First-principles data

When SrCoO3 in Cmc21 is calculated with r2SCAN+U, the slope of ln(magnetic moment) vs. ln(volume) is 0.35 and the incompressibility K is 127 GPa.